Calculated properties

| formula | system | method | transition-state interatomic distance of the Ge–Si bond made in the reaction [Å] | transition-state interatomic distance of the H–Si bond made in the reaction [Å] | TS bond length of the Ge–H bond that is cleaved [Å] | lower limit of the transition-state imaginary frequency [cm^-1] |
|---|---|---|---|---|---|---|
| H/Si(001)-(2×1), H-covered everywhere but the reaction site | reaction Ge2H6(g) → Ge2H5* + H* (dissociative adsorption) at the two atoms of one dimer (bare Si and bare Si), 2.36 nm² cell | r2SCAN+rVV10 | 3.03 | 1.59 | 1.83 | 137 |